{"compound": "La2Rh2Au", "space_group": "Cmmm, no. 65", "system": "(110) face, 3.8 Å thick layer", "method": "r2SCAN+SOC", "WF [eV]": 2.67}
{"compound": "BaCaCuBiO5", "space_group": "P4mm, no. 99", "system": "Cl on the O site (ClO) (4-fold site), 1 in every 20 substituted", "method": "r2SCAN+D3(BJ)-ATM", "remark": "doubtful: it includes the strain energy of another functional's geometry", "energy of substitution [eV]": 1.53}
{"compound": "NaCl-type PuBi", "system": "La on the Pu site (LaPu), 1 in every 16 substituted", "method": "PBEsol", "lattice parameter a [Å]": 6.322, "doped-site bond distance d_avg, averaged over the 6 nearest neighbours [Å]": 3.216, "relative variation of the volume per atom [%]": 0.862}
{"compound": "ReCr2O6", "space_group": "P4_2/mnm, no. 136", "method": "HISS", "net magnetization [μB/atom]": 0.78}
{"compound": "Mg2Ni3As", "space_group": "P6_3/mmc, no. 194", "system": "In on the Mg site (InMg), 1 in every 12 substituted", "method": "rev-vdW-DF2", "DOS near EF (about ±0.4 eV) [states/eV per atom]": 0.523}
{"compound": "Hf2MnCo3", "space_group": "R-3m, no. 166", "system": "Ir on the Co site (IrCo), 1 in every 12 substituted", "method": "PBEsol", "DOS near EF (about ±0.4 eV) [states/eV per atom]": 1.107, "DOS spin polarization near EF [%]": 1.42, "net μ_spin per cell [μB]": 10.15, "largest single-site spin moment (m_max) [μB]": 1.906}
{"compound": "SrPdIn", "space_group": "P-62m", "system": "(10-10) surface, 19.6 Å film", "method": "HSE06", "theoretical energy band gap [eV]": 0.00}
{"compound": "BaSi4O9", "space_group": "P-6c2, no. 188", "system": "Bi on the Si site (BiSi) (6-fold site), 1 in every 8 substituted", "method": "mBJ", "theoretical largest gap near EF [eV]": 4.912, "theoretical E_gap (HOMO-LUMO) [eV]": 0.860}
{"compound": "rock-salt GaTe", "space_group": "Fm-3m", "system": "Pb substituting for Ga, 1 in 27", "method": "HISS", "remark": "doubtful", "DOS near EF (about ±0.4 eV) [states/eV per atom]": 0.422}
{"compound": "PtPdCuSn", "space_group": "I-4m2", "system": "Au substituting for Pt, 1 in 8", "method": "HSE06", "energy of substitution [eV]": 1.15}
{"compound": "HfCoAl", "space_group": "P31m, no. 157", "method": "r2SCAN", "DOS near EF (about ±0.4 eV) [states/eV per atom]": 0.650}
{"compound": "K2IrCl2Br4", "space_group": "C2/m, no. 12", "method": "r2SCAN", "average volume per atom [Å³/atom]": 29.0}